First-principles data

bilayer ZrSe₂ (antiparallel, midway between AbC AcB and AbC BaC), registry given bottom first, anions in caps, symmetric dual-gate FET doping, electronic T = 300 K, frozen ions | rev-vdW-DF2 with spin-orbit coupling (remark: not checked against measurements) | electronic free energy relative to AbC AcB stacking with 3×10¹³ electrons per cm²: 12.82 meV per unit cell